r2SCAN+rVV10 with dielectric-dependent hybrid r2SCAN band edges run on film of cubic GaSb(110) on chalcopyrite AgAlTe2(110) (remark: not checked against measurements) finished: hole barrier from GaSb into AgAlTe2 = 0.96 eV, electron barrier from AgAlTe2 into GaSb = -0.76 eV
r2SCAN+rVV10 run on P4/nmm ZrSiSe(001) on I4/mmm La2O2Te(102) finished: shortest distance across the interface = 3.21 Å, interface dipole = 1.23 eV
r²SCAN run on W3Rh gate electrode on amorphous HfSiO4 (remark: a learned potential made the glass) finished: metal work function after separation from the dielectric = 4.308 eV, W_sep (unrelaxed) = 1.732 J/m2
r2SCAN+rVV10 run on CrB-type NiB(111)/hexagonal Sm(0001) stack finished: ideal work of separation = 3.43 J/m2, shortest distance across the interface = 2.48 Å, contact potential difference = 1.90 eV
r²SCAN run on NiAs contact on CdS(000-1) finished: interface energy E_int = 0.74 J/m2
r2SCAN+rVV10 run on Ag(001) on LiAlO2(100) (γ-LiAlO2 structure) (remark: this method failed a lab check: a work of adhesion's change between two substrates) finished: ideal work of separation = 0.51 J/m2, work of adhesion Wad (at most 2γ_metal) = 0.51 J/m2, wetting angle = 127 °
dielectric-dependent PBE0 run on amorphous Al0.9Mg0.1O1.45/4H-SiC interface (remark: a learned potential made the glass) finished: computed gate dielectric bandgap = 7.085 eV
r2SCAN+rVV10 with HSE06 band edges run on SiC(110) [F-43m] with a CsCl-type HoHg(110) overlayer (remark: this method failed a lab check: a barrier's change between two metals on one substrate; 4f levels left out) finished: n-type barrier height = 0.58 eV, p-type barrier height = 1.64 eV
r2SCAN+rVV10 run on cubic AlAs(110)/cubic Li2AgSb(110) stack finished: ideal work of separation = 0.76 J/m2, shortest distance across the interface = 2.51 Å, interface dipole = 0.44 eV
r2SCAN+rVV10 run on Im-3m Ta(110) on Fd-3m TiW(110) [bcc (110)] finished: ideal work of separation = 5.70 J/m2, shortest distance across the interface = 2.80 Å, contact potential difference = 0.45 eV
r2SCAN+rVV10 run on ZrSSe/WSe2 heterobilayer finished: interlayer binding energy per unit area = 15.67 meV Å⁻², van der Waals gap = 3.447 Å, interface dipole = 0.117 eV
r2SCAN+rVV10 run on hexagonal Sc2O2S(0001)/cubic PbS(100) stack finished: ideal work of separation = 0.45 J/m2, shortest distance across the interface = 2.76 Å, interface dipole = 0.26 eV
r2SCAN+rVV10 run on marcasite-type CuSe2(010)/orthorhombic Rb2ZnCl4(010) stack finished: shortest distance across the interface = 2.51 Å, interface dipole = 0.20 eV
r2SCAN with HSE06 band edges run on WN contact on 3C-SiC(110) (remark: this method failed its lab check) finished: n-type barrier height = 0.24 eV, p-type barrier height = 1.98 eV [experiment: WN on SiC (4H): Schottky barrier for electrons 0.91 eV (n-type, before anneal)]
r2SCAN+rVV10 run on cubic BeS(110)/orthorhombic Pb3O4(100) stack finished: ideal work of separation = 0.71 J/m2, shortest distance across the interface = 1.61 Å, interface dipole = 0.96 eV
r2SCAN with HSE06 band edges run on ScRh contact on AlGaAs2(001) (remark: this method failed its lab check) finished: n-type barrier height = 0.79 eV, p-type barrier height = 0.95 eV
r2SCAN+rVV10 with HSE06 band edges run on rhombohedral BaTiO3(11-20) with a hexagonal Hf(10-11) overlayer (remark: this method failed a lab check: a barrier's change between two metals on one substrate) finished: n-type barrier height = 0.19 eV, p-type barrier height = 3.48 eV
r²SCAN run on crystalline V3TaC4 gate electrode on amorphous HfO2, interfacial oxygen 2 nm⁻² (remark: a learned potential made the glass) finished: metal work function after separation from the dielectric = 5.295 eV, W_sep (unrelaxed) = 2.480 J/m2
r²SCAN run on Ir contact on InAlAs2(001) finished: interface energy E_int = 0.72 J/m2
r2SCAN with HSE06 band edges run on crystalline MoTiN2 gate electrode on amorphous HfO2, interfacial oxygen 2 nm⁻² (remark: a learned potential made the glass; doubtful) finished: p-type barrier height = 3.514 eV
r2SCAN+rVV10 run on fcc Au(111)/orthorhombic TlAgTe(001) stack (remark: this method failed a lab check: work of separation) finished: ideal work of separation = 1.14 J/m2
r2SCAN+rVV10 with HSE06 band edges run on film of orthorhombic PtGeSe(010) on hexagonal SrCuAs(10-10) finished: hole barrier from PtGeSe into SrCuAs = -0.91 eV, electron barrier from SrCuAs into PtGeSe = -0.54 eV
r2SCAN+rVV10 run on cubic YSb(100)/tetragonal PrOI(001) stack (remark: this method failed a lab check: work of separation) finished: ideal work of separation = 0.22 J/m2
r2SCAN with hybrid band edges run on amorphous Dy2Si2O7 on SiGe3 (remark: a learned potential made the glass; this method failed its lab check; 4f levels left out) finished: electron tunneling barrier = 3.109 eV, hole tunneling barrier = 3.332 eV
r2SCAN+rVV10 run on Pnma Co2Si(001) on P-31m BaSb2O6(11-20) (remark: this method failed a lab check: work of separation) finished: ideal work of separation = 2.34 J/m2
r2SCAN+rVV10 run on Ce(111) deposited on YB2(10−11) (aluminium diboride type) finished: ideal work of separation = 2.63 J/m2, work of adhesion Wad (at most 2γ_metal) = 2.63 J/m2, wetting angle = 34 °, interlayer distance at the interface = 2.50 Å
r2SCAN+rVV10 run on tetragonal Ta2Se(001)/orthorhombic CuTe(001) stack finished: ideal work of separation = 0.40 J/m2, shortest distance across the interface = 3.43 Å, contact potential difference = -0.97 eV
r2SCAN+rVV10 with HSE06 band edges run on CdI2/HfSe2 heterobilayer (remark: this method failed a lab check: barrier for holes) finished: hole barrier from HfSe2 into CdI2 = 0.798 eV
HSE06 run on In substituting for Si at the Sc3Si5(11-20)/Si(001) interface, 1.12×10¹⁴ per cm² (remark: an idealized interface; the same calculation in r2SCAN failed its lab check) finished: electron SBH = 0.35 eV, hole barrier height = 0.80 eV
r2SCAN+rVV10 run on cubic RuAl(100)/hexagonal YCu5(10-10) stack finished: ideal work of separation = 4.04 J/m2, shortest distance across the interface = 2.48 Å, contact potential difference = 1.16 eV
r²SCAN run on Pt contact on InP(001) finished: interface energy E_int = -0.88 J/m2
r²SCAN run on amorphous SiO2/largely crystalline HfO2 with an oxide layer of 50% Ba and 50% Rb (remark: a learned potential made the glass) finished: change in threshold voltage = -1.640 V, added thickness = 3.040 Å, energy per cation relative to the crystalline oxide = -1.590 eV